compound  method  remark  reaction energy (each species adsorbed separately) [eV]
elementary step *MoO₂F₂ + *AlH₂ → *AlH₂F + *MoO₂F on the Mo(110) surface  optB88-vdW//rev-vdW-DF2  this method puts whole depositions too far uphill  -1.05
RuCl₂(CO)₃* + Zn* → RuCl(CO)₃* + ZnCl* step on the (0001) surface of Ru  RPBE//rev-vdW-DF2  this method puts whole depositions too far uphill  -0.52